We ran GAM on the neutral Mg vacancy (V_Mg) in Mg-Pt-Au compound MgPtAu₆ [C2/m, monoclinic] (32 atoms/cell) and found that its mean density of states in a window of roughly ±0.4 eV centred on EF is 0.344 states/eV per atom.
We ran DFT-HSE06 on kagome metal KSb₅V₃ and found that its mean density of states in a window of roughly ±0.4 eV centred on EF is 0.458 states/eV per atom.
We ran v2-sregTM on a Zn substitutional on In (Zn_In) in Ag-In compound Ag₃In [P6₃/mmc, hexagonal] (1 out of 6) and found that its mean density of states in a window of roughly ±0.4 eV centred on EF is 0.312 states/eV per atom.
When S substituting for P (next to 3 Fe and 6 Ti) in TiFeP [P-62m] (1 in 9) is calculated with DFT (LDA), the mean density of states in a window of roughly ±0.4 eV centred on EF is 0.782 states/eV per atom.